Simulation summary

Within harmonic transition-state theory on rev-vdW-DF2, the reaction Ti(NH2)CpCl2* → Ti(NH2)CpCl* + Cl* on N/Ti-terminated TiN(100) (remark: this method missed its lab check on barriers) is found to have a log10 of the forward rate constant in s⁻¹ (200 °C) of 11.1, a log10 of the forward rate constant in s⁻¹ (300 °C) of 11.4, a log10 of the forward rate constant in s⁻¹ (400 °C) of 11.6 and a log10 of the backward rate constant in s⁻¹ (300 °C, per site at unit coverages) of 8.7.

SiIN(C(CH3)(NCH(CH3)2))(CH(CH3)2)* dissociation on Si-terminated CoSi2(111) (forming SiN(C(CH3)(NCH(CH3)2))(CH(CH3)2)* + I*) was studied in harmonic transition-state theory on RPBE//rev-vdW-DF2, where its log10 of the forward rate constant in s⁻¹ (200 °C) equals 6.5, its log10 of the forward rate constant in s⁻¹ (300 °C) equals 7.6, its log10 of the forward rate constant in s⁻¹ (400 °C) equals 8.4 and its log10 of the backward rate constant in s⁻¹ (300 °C, per site at unit coverages) equals -0.9.

the loss of one H atom from adsorbed CH3C(CH)CH2 to the Al/Ir-terminated IrAl(110) surface, leaving CH2C(CH)CH2* and H* was studied in harmonic transition-state theory on RPBE//rev-vdW-DF2, where its log10 of the forward rate constant in s⁻¹ (200 °C) equals 2.6, its log10 of the forward rate constant in s⁻¹ (300 °C) equals 4.3, its log10 of the forward rate constant in s⁻¹ (400 °C) equals 5.5 and its log10 of the backward rate constant in s⁻¹ (300 °C, per site at unit coverages) equals 9.0.

the reaction Rh(PF3)4* → Rh(PF3)3* + PF3* on Rh(111) was studied in harmonic transition-state theory on rev-vdW-DF2 (remark: this method missed its lab check on barriers), where its log10 of the forward rate constant in s⁻¹ (200 °C) equals 11.6, its log10 of the forward rate constant in s⁻¹ (300 °C) equals 11.8 and its log10 of the forward rate constant in s⁻¹ (400 °C) equals 11.9.

Within harmonic transition-state theory on r²SCAN+rVV10//rev-vdW-DF2, the reaction Mo(CH3C(CH2)(CH3)N)((CH3)3CN)* → Mo((CH3)3CN)* + CH3C(CH2)(CH3)N* on Si-terminated hexagonal MoSi2(10-11) (remark: the same calculation in rev-vdW-DF2 missed its lab check on barriers; the saddle has no imaginary mode on a rigid slab) is found to have a log10 of the forward rate constant in s⁻¹ (200 °C) of 1.1, a log10 of the forward rate constant in s⁻¹ (300 °C) of 3.2, a log10 of the forward rate constant in s⁻¹ (400 °C) of 4.7 and a log10 of the backward rate constant in s⁻¹ (300 °C, per site at unit coverages) of 1.9.

Within harmonic transition-state theory on optB88-vdW//rev-vdW-DF2, the dissociation of adsorbed CH2NH2 into adsorbed CH2NH and H on Mo(111) (remark: the same calculation in rev-vdW-DF2 missed its lab check on barriers) is found to have a log10 of the forward rate constant in s⁻¹ (200 °C) of 5.4, a log10 of the forward rate constant in s⁻¹ (300 °C) of 6.8, a log10 of the forward rate constant in s⁻¹ (400 °C) of 7.7 and a log10 of the backward rate constant in s⁻¹ (300 °C, per site at unit coverages) of 0.3.

Within harmonic transition-state theory on optB88-vdW//rev-vdW-DF2, the reaction TaBr5* + SiH3* → TaBr4* + SiH3Br* on Si-terminated TaSi2(10-12) (remark: the same calculation in rev-vdW-DF2 missed its lab check on barriers; a lower path, on which other bonds change too, may exist; the barrier may be far too high, as the path may not begin at the reactant's lowest pose; only an estimate, as no saddle converged) is found to have a log10 of the forward rate constant in s⁻¹ (200 °C, per site at unit coverages) of -3.2, a log10 of the forward rate constant in s⁻¹ (300 °C, per site at unit coverages) of -0.3, a log10 of the forward rate constant in s⁻¹ (400 °C, per site at unit coverages) of 1.7 and a log10 of the backward rate constant in s⁻¹ (300 °C, per site at unit coverages) of 0.7.

the decomposition of adsorbed CH2CHC to adsorbed CHCHC and adsorbed H on silicon-terminated TiSi(210) (indexed with b < c < a) was studied in harmonic transition-state theory on r²SCAN+rVV10//rev-vdW-DF2 (remark: the same calculation in rev-vdW-DF2 missed its lab check on barriers), where its log10 of the forward rate constant in s⁻¹ (200 °C) equals 4.2, its log10 of the forward rate constant in s⁻¹ (300 °C) equals 5.7, its log10 of the forward rate constant in s⁻¹ (400 °C) equals 6.7 and its log10 of the backward rate constant in s⁻¹ (300 °C, per site at unit coverages) equals 6.1.

Within harmonic transition-state theory on rev-vdW-DF2, the reaction Al(iPr-amd)(CH3)2* → Al(CH3)2* + iPr-amd* on Al/Co-terminated CoAl(110) (iPr-amd: N,N'-diisopropylacetamidinate) (remark: this method missed its lab check on barriers) is found to have a log10 of the forward rate constant in s⁻¹ (200 °C) of 12.4, a log10 of the forward rate constant in s⁻¹ (300 °C) of 12.5, a log10 of the forward rate constant in s⁻¹ (400 °C) of 12.7, a log10 of the backward rate constant in s⁻¹ (300 °C, per site at unit coverages) of 8.7 and a log10 of the reaction probability per collision from the gas (300 °C) of 0.0.

cleavage of bromine from surface-bound NbBr2, with NbBr and Br both staying adsorbed, on NbSi2(10-12) terminated by silicon was studied in harmonic transition-state theory on optB88-vdW//rev-vdW-DF2 (remark: the same calculation in rev-vdW-DF2 missed its lab check on barriers; the surface itself rearranges), where its log10 of the forward rate constant in s⁻¹ (200 °C) equals 9.0, its log10 of the forward rate constant in s⁻¹ (300 °C) equals 9.7 and its log10 of the forward rate constant in s⁻¹ (400 °C) equals 10.2.

the loss of one I atom from adsorbed AlFI2 to the Al/Ni-terminated NiAl(110) surface, leaving AlFI* and I* was studied in harmonic transition-state theory on r²SCAN+rVV10//rev-vdW-DF2 (remark: the same calculation in rev-vdW-DF2 missed its lab check on barriers; a bond is so stretched that an adsorbate may be little more than its pieces), where its log10 of the forward rate constant in s⁻¹ (200 °C) equals 10.0, its log10 of the forward rate constant in s⁻¹ (300 °C) equals 10.4 and its log10 of the forward rate constant in s⁻¹ (400 °C) equals 10.7.

Within harmonic transition-state theory on r²SCAN+rVV10//rev-vdW-DF2, C2H5* dissociation to CH3CH* and H* on the Mo/N termination of β-Mo2N(001) (remark: the same calculation in rev-vdW-DF2 missed its lab check on barriers) is found to have a log10 of the forward rate constant in s⁻¹ (200 °C) of 7.0, a log10 of the forward rate constant in s⁻¹ (300 °C) of 8.0, a log10 of the forward rate constant in s⁻¹ (400 °C) of 8.7 and a log10 of the backward rate constant in s⁻¹ (300 °C, per site at unit coverages) of 5.8.

Within harmonic transition-state theory on RPBE//rev-vdW-DF2, the reaction Al(CH3CH(CH2)CH3)3F* → Al(CH3CH(CH2)CH3)2F* + CH3CH(CH2)CH3* on Al-terminated γ-TiAl(110) is found to have a log10 of the forward rate constant in s⁻¹ (200 °C) of 6.7, a log10 of the forward rate constant in s⁻¹ (300 °C) of 7.9, a log10 of the forward rate constant in s⁻¹ (400 °C) of 8.7 and a log10 of the backward rate constant in s⁻¹ (300 °C, per site at unit coverages) of 6.1.

RuH(PF3)* → RuH* + PF3* on Al-terminated RuAl(100) was studied in harmonic transition-state theory on optB88-vdW//rev-vdW-DF2 (remark: the same calculation in rev-vdW-DF2 missed its lab check on barriers), where its log10 of the forward rate constant in s⁻¹ (200 °C) equals -4.3, its log10 of the forward rate constant in s⁻¹ (300 °C) equals -1.2 and its log10 of the forward rate constant in s⁻¹ (400 °C) equals 1.0.

Within harmonic transition-state theory on optB88-vdW//rev-vdW-DF2, SiH2I2_ad → SiH2I_ad + I_ad on TiSi2(021) (C49 phase, Si termination, axes b > c > a) (remark: the same calculation in rev-vdW-DF2 missed its lab check on barriers; it probably has a faster way to split; the saddle is mainly another motion than the bond's breaking; further bonds break past the saddle) is found to have a log10 of the forward rate constant in s⁻¹ (200 °C) of 11.2, a log10 of the forward rate constant in s⁻¹ (300 °C) of 11.4, a log10 of the forward rate constant in s⁻¹ (400 °C) of 11.5, a log10 of the backward rate constant in s⁻¹ (300 °C, per site at unit coverages) of -0.9 and a log10 of the reaction probability per collision from the gas (300 °C) of -0.7.

the elementary step Ta(CH3O)3N* → Ta(CH3O)3* + N* over the nitrogen-terminated (10-11) facet of ε-phase TaN was studied in harmonic transition-state theory on rev-vdW-DF2 (remark: this method missed its lab check on barriers; the saddle is mainly another motion than the bond's breaking), where its log10 of the forward rate constant in s⁻¹ (200 °C) equals -7.3, its log10 of the forward rate constant in s⁻¹ (300 °C) equals -3.8, its log10 of the forward rate constant in s⁻¹ (400 °C) equals -1.4 and its log10 of the backward rate constant in s⁻¹ (300 °C, per site at unit coverages) equals 3.4.

the reaction cyclo[C(CH2CH3)CH(O)CHCHCHCH]* → PhEt* + O* on Ru(10-15) (PhEt: ethylbenzene) was studied in harmonic transition-state theory on RPBE//rev-vdW-DF2, where its log10 of the forward rate constant in s⁻¹ (200 °C) equals 12.6, its log10 of the forward rate constant in s⁻¹ (300 °C) equals 12.8, its log10 of the forward rate constant in s⁻¹ (400 °C) equals 12.9 and its log10 of the backward rate constant in s⁻¹ (300 °C, per site at unit coverages) equals -3.5.

Within harmonic transition-state theory on r²SCAN+rVV10//rev-vdW-DF2, the reaction SiHCl* → SiCl* + H* on Si-terminated ZrSi2(021) (axes c < a < b) (remark: the same calculation in rev-vdW-DF2 missed its lab check on barriers; the barrier may be too low, as DFT didn't follow the whole path) is found to have a log10 of the forward rate constant in s⁻¹ (200 °C) of 11.4, a log10 of the forward rate constant in s⁻¹ (300 °C) of 11.7, a log10 of the forward rate constant in s⁻¹ (400 °C) of 11.8 and a log10 of the backward rate constant in s⁻¹ (300 °C, per site at unit coverages) of 5.8.

Within harmonic transition-state theory on RPBE//rev-vdW-DF2, the CH2CH + O → C2H2 + OH reaction with all species adsorbed on W(110) (remark: a lower path, on which other bonds change too, may exist) is found to have a log10 of the forward rate constant in s⁻¹ (200 °C, per site at unit coverages) of -0.9, a log10 of the forward rate constant in s⁻¹ (300 °C, per site at unit coverages) of 1.6, a log10 of the forward rate constant in s⁻¹ (400 °C, per site at unit coverages) of 3.3 and a log10 of the backward rate constant in s⁻¹ (300 °C, per site at unit coverages) of 1.6.

the dissociation of adsorbed CH3CH2CHC into adsorbed CH2CH2CHC and H on Ir(211) was studied in harmonic transition-state theory on optB88-vdW//rev-vdW-DF2 (remark: the same calculation in rev-vdW-DF2 missed its lab check on barriers), where its log10 of the forward rate constant in s⁻¹ (200 °C) equals 8.1, its log10 of the forward rate constant in s⁻¹ (300 °C) equals 8.8, its log10 of the forward rate constant in s⁻¹ (400 °C) equals 9.4 and its log10 of the backward rate constant in s⁻¹ (300 °C, per site at unit coverages) equals 6.3.

the reaction Ni(Me-amd)* + O* → Ni* + CH3NC(CH3)(O)NCH3* on Ni(111) (Me-amd: N,N'-dimethylacetamidinate) was studied in harmonic transition-state theory on r²SCAN+rVV10//rev-vdW-DF2 (remark: the same calculation in rev-vdW-DF2 missed its lab check on barriers), where its log10 of the forward rate constant in s⁻¹ (200 °C, per site at unit coverages) equals -5.6, its log10 of the forward rate constant in s⁻¹ (300 °C, per site at unit coverages) equals -2.5, its log10 of the forward rate constant in s⁻¹ (400 °C, per site at unit coverages) equals -0.2 and its log10 of the backward rate constant in s⁻¹ (300 °C, per site at unit coverages) equals 11.8.

the dissociation of Ni(cyclo[C(CHCH3)CHCHCHCH])* into Ni* and cyclo[C(CHCH3)CHCHCHCH]* on the Si-terminated NiSi2(111) surface was studied in harmonic transition-state theory on optB88-vdW//rev-vdW-DF2 (remark: the same calculation in rev-vdW-DF2 missed its lab check on barriers; a bond is so stretched that an adsorbate may be little more than its pieces), where its log10 of the forward rate constant in s⁻¹ (200 °C) equals 11.7, its log10 of the forward rate constant in s⁻¹ (300 °C) equals 11.8 and its log10 of the forward rate constant in s⁻¹ (400 °C) equals 11.9.

Within harmonic transition-state theory on RPBE//rev-vdW-DF2, the dissociation of adsorbed HCO into adsorbed CO and H on Co(0001) (remark: the saddle is mainly another motion than the bond's breaking) is found to have a log10 of the forward rate constant in s⁻¹ (200 °C) of 12.0, a log10 of the forward rate constant in s⁻¹ (300 °C) of 12.3, a log10 of the forward rate constant in s⁻¹ (400 °C) of 12.5 and a log10 of the backward rate constant in s⁻¹ (300 °C, per site at unit coverages) of 0.3.

the reaction Al(Me-amd)(CH3)* → Al(Me-amd)* + CH3* on Al-terminated θ-CuAl2(001) precovered with 8.2 N per nm² (1.46 nm² cell, Me-amd: N,N'-dimethylacetamidinate) was studied in harmonic transition-state theory on RPBE//rev-vdW-DF2 (remark: the surface itself rearranges; the saddle has no imaginary mode on a rigid slab; the search may have missed a lower arrangement of the layer; may include a further rebuilding of the surface), where its log10 of the forward rate constant in s⁻¹ (200 °C) equals -4.1, its log10 of the forward rate constant in s⁻¹ (300 °C) equals -1.2, its log10 of the forward rate constant in s⁻¹ (400 °C) equals 0.8 and its log10 of the backward rate constant in s⁻¹ (300 °C, per site at unit coverages) equals -4.9.